Compound; Space group; Functional; Volume [Å³ per atom]
Au2 P2 Si1; Cmcm, #63; PET-MAD-S 1.6 (machine-learned potential); 20